initially bare Ru(0001), after adsorbing 15.9 H per nm² (0.76 nm² cell) was studied in r²SCAN+rVV10 (remark: from a provisional projection), where its baseline mean ICOHP per surviving Ru–Ru back bond, prior to modification, surface Ru that goes on to bond 3 added H equals -1.57 eV and its final-state average ICOHP of the unbroken back bonds to Ru of surface Ru atoms having 3 added H neighbors equals -1.39 eV.